First-principles data

According to PBEsol ΔSCF on r²SCAN+rVV10 geometries, a surface Ni atom (bonded to 5 Si, and to Al of the adsorbate; 0.2 Å below the adsorbate-free surface's top heavy atom) beside intact adsorbed AlMe2(OiPr) on clean NiSi(010) (Pnma setting, b the shortest axis) (adsorbed at an areal density of 0.44/nm²) (remark: its lab check passed, but had no case like this; the thin slab distorts; the surface is metastable, as it has a lower form; at best metastable, as a reacted form is lower) has a Ni 2p3/2 binding energy shift relative to the substrate peak of -0.27 eV.
According to RPBE ΔSCF on r²SCAN+rVV10 geometries, a surface Ni atom (bonded to 9 Ni, and to C of the adsorbate; 0.1 Å above the adsorbate-free surface's top heavy atom; one of 4 alike) beside the adsorbed product of the step CoCp(CO)2 → Co(C5H5)(CO)* + CO* on clean Ni(111) (adsorbed at an areal density of 1.20/nm²) (remark: its lab check passed, but had no case like this; the product may have lower forms; about the mean of a spin-split line) has a Ni 2p3/2 binding energy shift relative to the substrate peak of 0.05 eV.